First-principles data

1. surface reaction HCOOH(ads) → CHOH(ads) + O(ads) on Cp-covered Ir(111) (1.9 Cp nm⁻²), supercell area of 1.61 nm²: harmonic transition-state theory on rev-vdW-DF2 (remark: this method missed its lab check on clean surfaces' barriers; the layer has a lower arrangement that the search missed; any barrier to entering the layer is left out) log₁₀ of the reaction probability per gas-surface collision at 300 °C, without blocking by the layer -6.2
2. reaction Ru(Me-amd)2(CO)2* → Ru(CH3NC(CH3)NCH2)(Me-amd)(CO)2* + H* on Ru(10-15) precovered with 11.8 H per nm², 1.69 nm² cell, Me-amd: N,N'-dimethylacetamidinate: harmonic transition-state theory on RPBE//rev-vdW-DF2 (remark: any barrier to entering the layer is left out; may be too fast, as any rise to the separated fragments isn't counted) log₁₀ of the reaction probability per gas-surface collision at 300 °C, without blocking by the layer -20.3
3. reaction MoH2(EtCp)2* → MoH2(EtCp)* + (EtCp)* on Mo(110) precovered with 9.1 CO per nm², supercell area of 1.75 nm²: harmonic transition-state theory on rev-vdW-DF2 (remark: this method missed its lab check on clean surfaces' barriers; the barrier may be far too high, as the path may not begin at the reactant's lowest pose; the barrier may be far too high, as the top wasn't joined to the reactant; no saddle, as the path falls straight to the products; may be too fast, as any rise to the separated fragments isn't counted) log₁₀ of the reaction probability per gas-surface collision at 300 °C, without blocking by the layer 0.0
4. the reaction HCOOH* → COOH* + H* on Rh(111) precovered with 1.9 (EtCp) per nm², 1.57 nm² cell: harmonic transition-state theory on optB88-vdW//rev-vdW-DF2 (remark: the same calculation in rev-vdW-DF2 missed its lab check on clean surfaces' barriers; any barrier to entering the layer is left out) log₁₀ of the reaction probability per gas-surface collision at 300 °C, without blocking by the layer -1.8
5. chlorine transfer to the surface (SiCl4* → SiCl3* + Cl*) on tetragonal MoSi2(112) with Si termination and an initial Cl adatom density of 8.1 nm⁻², supercell area of 1.24 nm²: harmonic transition-state theory on r²SCAN+rVV10//rev-vdW-DF2 (remark: the same calculation in rev-vdW-DF2 missed its lab check on clean surfaces' barriers; the layer has a lower arrangement that the search missed; the saddle has no imaginary mode on a rigid slab; the surface itself rearranges; the layer rearranges into a higher form than its reference, and a lower one may exist; may include a further rebuilding of the surface; the saddle is mainly another motion than the bond's breaking; may be too fast, as any rise to the separated fragments isn't counted) log₁₀ of the reaction probability per gas-surface collision at 300 °C, without blocking by the layer -24.9
6. reaction Ni(iPr-dad)2* → Ni(iPr-dad)* + iPr-dad* on Al/Ni-terminated NiAl(110) precovered with 1.8 CH3CH(CH2)CH3 per nm², 1.64 nm² cell, iPr-dad: 1,4-diisopropyl-1,4-diazabutadiene: harmonic transition-state theory on rev-vdW-DF2 (remark: this method missed its lab check on clean surfaces' barriers; any barrier to entering the layer is left out; DFT didn't follow the whole path; may be too fast, as any rise to the separated fragments isn't counted) log₁₀ of the reaction probability per gas-surface collision at 300 °C, without blocking by the layer -6.7